Computed values

Crystal & Symmetry & System & Theory & Remark & Result \\
\hline
LaNi2In(11-20) & R-3m & 6.6 Å thick film & MACE-MPA-0 (machine-learned potential) & - & surface energy σ 1.03 J/m² \\
AuSn4Sb(010) & C2/c & 8.7 Å thick film & r2SCAN & doubtful: it includes the strain energy of another functional's geometry & surface energy σ 0.53 J/m² \\
CoNi5S8 & I-4m2 & V_Ni^0 (4-fold site), relative to the pure elements, supercell of 28 atoms & MACE-MPA-0 (machine-learned potential) & - & formation enthalpy 1.32 eV \\
ZrAg2In & Fm-3m & - & PET-OMAD-S (machine-learned potential) & - & B0 108 GPa \\
Al2SiO5 & Cmcm & - & mBJ & doubtful & mh* (harmonic average over directions) 2.529 m₀ \\
Y3Pd2Cu & P-3m1 & Ag_Pd (site 3 of 3), site fraction 1/12 & r2SCAN & - & a-axis lattice constant 4.942 Å; length of lattice vector c 12.12 Å; average nearest-neighbor distance at the 8-coordinate dopant site 3.076 Å; volume change per atom 0.593 % \\
SrTeO4(001) & P2/c & 10.6 Å thick film & PBEsol & - & valence band maximum below the vacuum level 6.31 eV \\
Ti8In(100) & I4/mmm & 13.3 Å thick film & r2SCAN & - & average nearest-neighbor distance ⟨dNN⟩ 2.832 Å; film thickness (nucleus to nucleus) 11.70 Å; minimum distance between any two atoms 2.754 Å \\